Computed values

Calculations on Rh thermal ALD on Rh(111) with RhF$_6$ as the precursor and CH$_3$OH as the co-reactant (doses: 10 Pa for 2 s then 100 Pa for 10 s, with 5 s purges) with a mean-field microkinetic model on RPBE//rev-vdW-DF2 (worse than guessing on published processes) (remark: this model missed its lab check; saturation is unsure, as dense layers rebuild the surface; etching; that may be false, as this functional puts deposition too far uphill; etching may be this functional's error) yield a net Rh growth per cycle (400 °C) of -1.3 atoms/nm².